{"compound": "trigonal CsRbSnF6", "space_group": "P3m1", "method": "LAK", "remark": "doubtful: it includes the strain energy of another functional's geometry", "formation energy per atom [eV atom⁻¹]": -3.1}
{"compound": "Sr2SnFeO6", "space_group": "Fm-3m", "method": "AM05", "remark": "doubtful: it includes the strain energy of another functional's geometry", "formation energy per atom [eV atom⁻¹]": -2.0}
{"compound": "LiVSe2", "space_group": "R-3m", "method": "PET-OMat-S (machine-learned potential)", "formation energy per atom [eV atom⁻¹]": -0.9}
{"compound": "orthorhombic Ge2N2O", "space_group": "Cmc21", "method": "DFT-LDA", "remark": "doubtful: it includes the strain energy of another functional's geometry", "formation energy per atom [eV atom⁻¹]": -0.8}
{"compound": "WReS4", "space_group": "Pm", "method": "PBE+D3(BJ)", "formation energy per atom [eV atom⁻¹]": -0.7}
{"compound": "trigonal MoVC", "space_group": "P3m1", "method": "PET-OMat-S (machine-learned potential)", "formation energy per atom [eV atom⁻¹]": -0.4}
{"compound": "rhombohedral SnGe2N4", "space_group": "R3m", "method": "DFT (PBE)", "formation energy per atom [eV atom⁻¹]": 0.2}
{"compound": "trigonal Ti6CN5", "space_group": "P-3m1", "method": "DFT (PBE)", "formation energy per atom [eV atom⁻¹]": -1.6}